Simulation summary

PBE0 run on triclinic Rb₂GeBr₃Cl₂I (P1) finished: optical transition energy (median) = 7.777 eV
DFT-r2SCAN run on rhombohedral Pd₂AuBi₄ (R-3m), under 2 GPa finished: (V − V0)/V0 = -2.193 %
DFT-PBEsol run on Ga3Al2P4Sb (R3m), -2.25% biaxial strain in the (11-20) plane, other dimensions held finished: strain energy = 12.79 meV/atom, half-trace of the in-plane stress tensor (compression negative) = -4.340 GPa
DFT-r2SCAN run on C8H32N4O16P4 (I-4), at 4 GPa finished: electron effective mass m* = 1.18 m0
r2SCAN+D3(BJ) run on hexagonal TlGaSeTe (P-6m2), (0001)-plane biaxial strain: -3% finished: cell volume per atom = 29 Å3/atom
DFT-r2SCAN run on calcite-type indium(III) borate (R-3c), [1-100] axis strained uniaxially by +2% finished: hole conductivity effective mass (directional harmonic mean) = 1.519 m0, strain energy = 2.884 meV/atom, uniaxial normal stress (compression negative) = 4.601 GPa
HSE06+D3 run on monoclinic ZrPt₂S₆ (C2/m), [010] axis strained uniaxially by -0.5% finished: longest S–neighbour distance in the first coordination sphere = 2.564 angstrom, average transverse strain = 0.141 %
HISS run on monoclinic VTeS (P2/m), AFM, alternating (001) planes (remark: doubtful: the cells may be in different spin or electronic states, so their differences needn't come from the stated change) finished: mean density of states in a window of roughly ±0.4 eV centred on EF = 0.180 states/eV per atom, largest atomic spin magnetic moment = 1.799 μB